Formula & Symmetry & System & Method & Result \\
\hline
Mo2PtNi & Pmm2, no. 25 & - & r2SCAN & density of states within about 0.2 eV of the Fermi level 0.759 states/eV per atom; mean Fermi velocity 3.544 10⁵ m/s; Drude plasma energy (mean over directions) 5.034 eV; resistivity times mean free path, ρλ (mean over directions) 9.095 10⁻¹⁶ Ω m² \\
MoWV4 & F-43m & - & HSE06 & density of states within about 0.2 eV of the Fermi level 0.392 states/eV per atom; shear modulus (Hill average) 93.80 GPa; Young's modulus (Hill average) 250.3 GPa; elastic constant C11 381.9 GPa; elastic constant C12 186.6 GPa; elastic constant C44 91.32 GPa \\
Ir2InGa & P4/mmm & - & LDA (VWN) & density of states within about 0.2 eV of the Fermi level 0.323 states/eV per atom \\
Zr2WSi2 & P4/mbm, no. 127 & - & WC & density of states within about 0.2 eV of the Fermi level 0.344 states/eV per atom \\
MoNiCuAl & F-43m, no. 216 & - & r2SCAN & density of states within about 0.2 eV of the Fermi level 0.647 states/eV per atom; mean Fermi velocity 2.398 10⁵ m/s; spin polarisation near the Fermi level 51.33 %; largest spin moment on one atom 1.123 μB \\
Sc3Ni2Zn & P4/mmm, no. 123 & - & optB88-vdW & density of states within about 0.2 eV of the Fermi level 0.720 states/eV per atom \\
MgHf3O4 & Pm-3m, no. 221 & using the MgHf3N4 cell parameters & HSE06 & density of states within about 0.2 eV of the Fermi level 0.462 states/eV per atom \\
In2SnPb & I-4m2, no. 119 & - & r2SCAN & density of states within about 0.2 eV of the Fermi level 0.523 states/eV per atom \\
Hf3TaC4 & P4/mmm, no. 123 & - & MS1 & density of states within about 0.2 eV of the Fermi level 0.181 states/eV per atom \\
MoAl2Cu & Pmmm & on the lattice of MoPt2Cu & LDA & density of states within about 0.2 eV of the Fermi level 0.642 states/eV per atom; mean Fermi velocity 4.368 10⁵ m/s \\
Zr2WC2 & R3m, no. 160 & using the Ti2WC2 cell parameters & HSE06 & density of states within about 0.2 eV of the Fermi level 0.248 states/eV per atom \\
WVTe4 & R3m, no. 160 & using the WMoTe4 cell parameters & LDA & density of states within about 0.2 eV of the Fermi level 0.336 states/eV per atom; spin polarisation near the Fermi level -2.02 %; largest spin moment on one atom 1.006 μB \\
TaWCN & Pmn2_1, no. 31 & - & r2SCAN & density of states within about 0.2 eV of the Fermi level 0.236 states/eV per atom \\
ZrNb2W3 & P4/mmm, no. 123 & using the MoNb2W3 cell parameters & TPSS & density of states within about 0.2 eV of the Fermi level 0.924 states/eV per atom \\
MnRu3Ga2 & P-3m1 & on the lattice of MnNi3Ga2 & WC & density of states within about 0.2 eV of the Fermi level 0.527 states/eV per atom; spin polarisation near the Fermi level 14.52 %; largest spin moment on one atom 2.373 μB \\
Mo2TaNbC4 & Pmmm, no. 47 & - & PBEsol & density of states within about 0.2 eV of the Fermi level 0.467 states/eV per atom; shear modulus (Hill average) 202.6 GPa; Young's modulus (Hill average) 507.6 GPa; Poisson's ratio (Hill average) 0.253; longitudinal speed of sound in a polycrystal 7.790 km/s; transverse speed of sound in a polycrystal 4.481 km/s \\
CaLi & Pm-3m & - & MS2 & density of states within about 0.2 eV of the Fermi level 0.900 states/eV per atom; mean Fermi velocity 5.607 10⁵ m/s \\
V7Cu & Im-3m, no. 229 & - & r2SCAN-L & density of states within about 0.2 eV of the Fermi level 1.410 states/eV per atom \\
BaCuTe2 & I-4m2, no. 119 & - & SCAN+rVV10 & density of states within about 0.2 eV of the Fermi level 0.540 states/eV per atom; mean Fermi velocity 3.790 10⁵ m/s \\
HfZrMoCo & P4mm, no. 99 & - & LDA & density of states within about 0.2 eV of the Fermi level 0.993 states/eV per atom; mean Fermi velocity 2.926 10⁵ m/s; largest spin moment on one atom 0.000 μB \\
PdTeSe & Pmn2_1, no. 31 & - & SCAN & density of states within about 0.2 eV of the Fermi level 0.491 states/eV per atom; energy relative to the P3m1 structure 56.65 meV/atom \\
HfCuZn4 & P6/mmm, no. 191 & - & r2SCAN & density of states within about 0.2 eV of the Fermi level 0.375 states/eV per atom; Drude plasma energy (mean over directions) 5.842 eV; Drude plasma energy (in the basal plane) 5.021 eV; Drude plasma energy (along c) 7.207 eV; resistivity times mean free path, ρλ (mean over directions) 10.99 10⁻¹⁶ Ω m²; resistivity times mean free path, ρλ (in the basal plane) 13.91 10⁻¹⁶ Ω m² \\
Sr2Pt3Ge & R-3m, no. 166 & - & PBEsol & density of states within about 0.2 eV of the Fermi level 0.502 states/eV per atom; shear modulus (Hill average) 41.57 GPa; Young's modulus (Hill average) 111.4 GPa; elastic constant C11 201.7 GPa; elastic constant C12 72.26 GPa; elastic constant C13 78.59 GPa \\
L12 ZrRh3 & - & (111) biaxial strain, ε = +2.4% & SCAN & density of states within about 0.2 eV of the Fermi level 0.850 states/eV per atom; mean Fermi velocity 4.447 10⁵ m/s; energy relative to the unstrained cell 24.86 meV/atom; mean in-plane stress, positive in tension 10.57 GPa \\
InCu2Bi & Pm, no. 6 & at 8 GPa & HSE06 & density of states within about 0.2 eV of the Fermi level 0.290 states/eV per atom; mean Fermi velocity 11.50 10⁵ m/s \\
ScCd2 & P6/mmm, no. 191 & - & HSE06 & density of states within about 0.2 eV of the Fermi level 0.601 states/eV per atom; mean Fermi velocity 5.894 10⁵ m/s \\
NbRuGe & P-6m2, no. 187 & - & PBEsol & density of states within about 0.2 eV of the Fermi level 0.497 states/eV per atom; mean Fermi velocity 5.698 10⁵ m/s; shear modulus (Hill average) 93.38 GPa; Young's modulus (Hill average) 246.5 GPa; elastic constant C11 410.3 GPa; elastic constant C12 228.4 GPa \\
BaSrAu4 & P6/mmm, no. 191 & - & WC & density of states within about 0.2 eV of the Fermi level 0.317 states/eV per atom \\
IrAgCu2Al4 & Cmm2, no. 35 & - & r2SCAN+SOC & density of states within about 0.2 eV of the Fermi level 0.271 states/eV per atom \\
CuAlBi & P6_3mc, no. 186 & - & HSE06 & density of states within about 0.2 eV of the Fermi level 0.314 states/eV per atom \\
MgLa2Y & P4mm, no. 99 & (001) in-plane biaxial strain of +1.6%, no out-of-plane cell relaxation & SOGGA & density of states within about 0.2 eV of the Fermi level 1.256 states/eV per atom; mean Fermi velocity 2.856 10⁵ m/s; energy relative to the unstrained cell 3.263 meV/atom; mean in-plane stress, positive in tension 1.082 GPa \\
Pt3Cd2Cu & P-3m1, no. 164 & using the Pt3Ag2Cu cell parameters & PBEsol & density of states within about 0.2 eV of the Fermi level 0.496 states/eV per atom \\